Computed values

[r2SCAN with HSE06 band edges] PtPb4/AlAs(001) Schottky contact (remark: this method failed its lab check): electron barrier = 1.27 eV, hole barrier = 0.72 eV
[HSE06 with spin–orbit coupling] junction between Al0.75Ga0.25P and GaP grown on GaP(110): electron barrier from the first layer into the second = 0.453 eV, hole barrier from the first layer into the second = -0.431 eV, calculated first layer's gap = 2.196 eV, calculated second layer's gap = 2.218 eV
[r2SCAN+rVV10] Fm-3m MgO(100) on Pm-3m NiAl(110) (remark: an idealized interface; this method failed its lab check): inverse interface capacitance with relaxed ions = -1.5 m²/F, added equivalent oxide thickness with relaxed ions = -0.5 Å
[r²SCAN] selenium replacing silicon at the interface between MoSi2(001) and Si(110), areal density 1.59 × 10¹⁴ cm⁻² (remark: the contact is strongly strained; the reference site may not be converged; an idealized interface; this method failed its lab check): segregation energy (from the interior of Si) = -1.47 eV, segregation energy (from the interior of MoSi2) = -1.57 eV, partition energy (inside MoSi2 less inside Si) = 0.11 eV